Task: estimate the B3LYP-D4/C-PCM result for the third transition state in the aqueous cleavage of the Si-O bond of Si(OH)3-OH by HF2⁻ with NH4⁺ (3 further explicit waters, etchant at 1 mol/L, its parts already together, associative path; at this point: Si-O breaks).
Answer: r(Si–O_leaving) 2.271 Å and magnitude of the imaginary frequency ν‡ 146 cm⁻¹

Task: estimate the ωB97X-D3(BJ) result for the transition state of the gas-phase reaction Si(OCH3)3(CH2CH2CH3) + SiF(OSiH3)3 → SiF(OCH3)2(CH2CH2CH3) + Si(OCH3)(OSiH3)3 (singlet path; second reactant: a molecular model of a fluoride; surface modeled: silica).
Answer: forming Si–O bond length 1.71 Å and Mayer bond order of the forming Si-O bond 0.88

Q: What does ωB97X-D3(BJ) give for the product complex of the gas-phase reaction Si(OCH3)3(CH2CH2CH3) + SiF(OSiH3)3 → SiF(OCH3)2(CH2CH2CH3) + Si(OCH3)(OSiH3)3 (singlet; second reactant: a molecular model of a fluoride; surface modeled: silica)?
A: The silicon–oxygen distance for the bond that the reaction forms is 1.62 Å and the Si-O Mayer bond order (bond formed by the reaction) is 1.22.

Task: estimate the B3LYP-D4/C-PCM result for the second transition state in the aqueous cleavage of the Si-O bond of SiF3-OB(OH)3⁻ (a cluster model of borosilicate glass) by water (helped by H3PO4) (3 further explicit waters, etchant at 1 mol/L, associative path; at this point: H transfer).
Answer: r(Si–O_leaving) 1.646 Å and magnitude of the imaginary frequency ν‡ 515 cm⁻¹

Q: What does PBE0-D3(BJ) give for gaseous SiI3OC(CH3)(CHC(CH3)(O))?
A: The Si-O internuclear distance is 1.73 Å, the shortest Si-I interatomic distance is 2.470 Å and the largest Si-I bond distance is 2.56 Å.

Task: estimate the B3LYP-D4/C-PCM result for the second intermediate in the aqueous cleavage of the Si-O bond of Si(OH)2-O in the ring Si(OH)2O(Si(OH)2O)2 (a cluster model of strained SiO2) by acid hydrolysis with H3O⁺ (3 further explicit waters, etchant at 1 mol/L, associative path; at this point: adduct).
Answer: r(Si–O_leaving) 1.959 Å

Q: What does B3LYP-D4/C-PCM give for the second intermediate in the aqueous cleavage of the Si-O bond of Si(OSiH3)F2-OSiH3 (a cluster model of SiO2) by acid hydrolysis with H3O⁺ (3 further explicit waters, etchant at 1 mol/L, associative path; at this point: adduct)?
A: The r(Si–O_leaving) is 1.866 Å.

Task: estimate the B3LYP-D4/C-PCM result for the second transition state in the aqueous cleavage of the Si-O bond of Si(OSiH3)2(CH3)-OSiH3 (a cluster model of a low-k organosilicate) by OH⁻ (3 further explicit waters, etchant at 1 mol/L, associative path; at this point: Si-O breaks).
Answer: r(Si–O_leaving) 2.318 Å and magnitude of the imaginary frequency ν‡ 128 cm⁻¹

Task: estimate the B3LYP-D4/C-PCM result for the first transition state in the aqueous cleavage of the Si-O bond of Si(OSiH3)2F-OSiH3 (a cluster model of SiO2) by HF with H3PO4 (3 further explicit waters, etchant at 1 mol/L, its parts already together, associative path; at this point: Si-F forms and H transfer).
Answer: r(Si–O_leaving) 1.615 Å, magnitude of the imaginary frequency ν‡ 143 cm⁻¹, forming Si–F bond distance 2.268 Å and bond angle between the attacking and departing groups 80 °

Task: estimate the ωB97X-D3(BJ) result for the TS for the gas-phase reaction of Si(OCH3)3(CH2CH2CH3) with HOSiH2OSiH2OH to give Si(OCH3)2(CH2CH2CH3)(OSiH2OSiH2OH) and CH3OH (singlet path; path: proton relay through the neighboring OH; second reactant: a molecular model of a pair of neighbouring silanols; surface modeled: silica).
Answer: Si···O separation in the bond undergoing cleavage 1.81 Å, Mayer bond order for the Si-O bond being cleaved 0.74, H-O distance (shorter breaking bond) 1.19 Å, H-O Mayer bond order (shorter breaking bond) 0.49, H-O distance (longer breaking bond) 1.33 Å and H-O Mayer bond order (longer breaking bond) 0.39

Q: What does B3LYP-D4/C-PCM give for the second intermediate in the aqueous cleavage of the Si-O bond of Si(OH)2F-OSi(OH)3 (a cluster model of SiO2) by acetic acid (3 further explicit waters, etchant at 1 mol/L, associative path; at this point: adduct)?
A: The r(Si–O_leaving) is 1.882 Å.

Task: estimate the B3LYP-D4/C-PCM result for the third intermediate in the aqueous cleavage of the Si-O bond of Si(OH)F2-OSi(OH)3 (a cluster model of SiO2) by HF2⁻ with NH4⁺ (3 further explicit waters, etchant at 1 mol/L, its parts already together, associative path; at this point: adduct).
Answer: r(Si–O_leaving) 1.973 Å